| Crystal | Space group | Case | Method | Remark | Result |
|---|---|---|---|---|---|
| Al3 Ru1 Ti2 | P6_3/mmc | (10-10) face, 4.4 Å thick film | MACE-MPA-0 (machine-learned potential) | - | surface energy 1.57 J/m2 |
| Cd5 Hg2 S8 Zn1 | P1 | neutral Cd_i, 32-atom supercell, referenced to the pure elements | vdW-DF-cx | doubtful: it includes the strain energy of another functional's geometry | defect formation energy 0.91 eV |
| Ag1 Rh2 Zn3 | P4/mmm | (101) face, 11.5 Å thick film | r²SCAN | - | density of states within about 0.2 eV of the Fermi level 0.340 states/eV per atom |
| W3MoSe8 | P-6m2 | S substituting for Se (site 4 of 4), 1 in 24 | rev-vdW-DF2 | - | substitution energy -0.61 eV |
| nevskite (BiSe) | - | vanadium on the Bi site (site 1 of 3), substitution level 1/18 | PBEsol+DMFT | - | largest lasting moment of a d shell in the paramagnet 3.075 μB; largest instantaneous moment of a d shell 3.229 μB |
| Al3 La1 O12 Sr3 Ta1 | Amm2 | neutral V_Sr (site 1 of 2), calculated in a cell of 40 atoms | WC | - | density of states within about 0.4 eV of the Fermi level 0.561 states/eV per atom |
| Al2 As1 P1 | C222 | Si_As (site 1 of 2), substitution level 1/12 | r²SCAN+SOC | doubtful: it includes the strain energy of another functional's geometry | substitution energy 2.69 eV |
| PtPd4Cu4 | I4/mmm | - | r²SCAN | - | volume 13.6 Å³/atom |
| Cu1 In4 Mg1 | I4/mcm | neutral Cu_In, 24-atom supercell, referenced to the pure elements | r²SCAN | - | defect formation energy 0.65 eV |
| Al1 Ba1 Ga3 | I4mm | - | GGA-PBEsol | - | volume 22.1 Å³/atom |
| B1 Ga4 P4 Sb1 | R3m | (11-20) face, 7.6 Å thick film | r²SCAN | - | calculated band gap 0.68 eV |
| Cr2 Si3 Ti3 | P6_3/mcm | Hf_Ti, substitution level 1/12 | GGA-PBEsol | - | density of states within about 0.4 eV of the Fermi level 0.763 states/eV per atom |
| Ge2 Mg2 Rh3 | R-3m | - | WC | - | density of states within about 0.2 eV of the Fermi level 0.472 states/eV per atom |
| O8 W2 Zr1 | C2/c | - | HSE | - | onset of strong absorption (10 per μm) 5.010 eV; reflectance at 589 nm 14.07 %; refractive index at 589 nm 2.200; extinction coefficient at 589 nm 0.000; refractive index at 193 nm 2.680; extinction coefficient at 193 nm 1.427 |
| Al3 V2 | C2/m | Ge_Al (14-fold site), with 11.1% germanium | GGA-PBEsol | doubtful: the average over energy may be far from the value at the Fermi level itself, and can even change the other way | density of states within about 0.4 eV of the Fermi level 0.499 states/eV per atom |
| Au5 Ta1 | P-62m | (10-10) face, 8.5 Å thick film | EAM (force field) | - | surface energy 0.97 J/m2 |
| Ga4 P3 Sb1 | Cm | (010) face, 4.0 Å thick film | HSE | - | ionization energy 5.80 eV |
| As2 Ga1 In1 | P-4m2 | (100) face, 10.4 Å thick film | PET-MAD-S 1.6 (machine-learned potential) | - | surface energy 0.60 J/m2 |
| MnFe3Si4 | R3 | Ga substituting for Si (next to 6 Fe, 1 Mn and 6 Si), 1 in 16 | v2-sregTM | - | density of states within about 0.4 eV of the Fermi level 0.669 states/eV per atom; spin polarisation near the Fermi level -27.91 %; net spin moment of the cell 4.958 μB; largest spin moment on one atom 0.970 μB |
| Al2 Co2 Hf1 Ir2 Mn1 | P-4m2 | neutral Co_Hf, 32-atom supercell, referenced to the pure elements | N12 | doubtful: it includes the strain energy of another functional's geometry | defect formation energy 2.85 eV |
| Sr2Rh2Ga3 | C2/m | Ir substituting for Rh, 1 in 8 | r²SCAN | doubtful: the cells may differ in a second way, such as a distortion that only some of them made, so their differences needn't come from the stated change | lattice constant a 11.13 Å; lattice constant b 3.975 Å; lattice constant c 7.674 Å |
| Mg1 Ni2 Sc3 | P4/mmm | (101) face, 9.1 Å thick film | r²SCAN+rVV10 | - | density of states within about 0.2 eV of the Fermi level 0.880 states/eV per atom |
| Pb5 S3 Se3 Sn1 | Cm | - | GGA-PBEsol | - | median energy of the optical transitions 2.177 eV |
| NaErO2 | R-3m | - | r²SCAN | - | largest spin moment on one atom 2.953 μB |
| Co2Ni3Al2 | C2/m | - | r²SCAN | - | net moment 0.58 μB/atom |
| C3 Si2 Sn3 | Cm | - | r²SCAN | - | volume 16.8 Å³/atom |
| Cu1 La1 Pd1 Y1 | F-43m | - | HSEsol+SOC | doubtful | mean Fermi velocity 5.043 10⁵ m/s |
| Ca1 Ga4 Sr1 | F-43m | neutral V_Ca, calculated in a cell of 48 atoms | PBEsol+D3(BJ) | doubtful | density of states within about 0.4 eV of the Fermi level 0.543 states/eV per atom |
| O2 S1 Sr1 | Aea2 | - | GGA-PBEsol | - | transverse speed of sound in a polycrystal 2.085 km/s; elastic Debye temperature 277.7 K |
| Ni4Cu | I4/m | (110) surface, 3.9 Å film | HSE | doubtful: the cells may be in different spin or electronic states, so their differences needn't come from the stated change | net moment 0.78 μB/atom |
| Mo2 S1 Se2 Te1 | Pmn2_1 | neutral V_Te, 24-atom supercell, referenced to the pure elements | PET-OMAD-S (machine-learned potential) | doubtful: it includes the strain energy of another functional's geometry | defect formation energy 2.32 eV |
| Al1 Cu1 S1 Te1 | Cc | (010) face, 15.9 Å thick film | GGA-PBEsol | - | surface energy 0.42 J/m2 |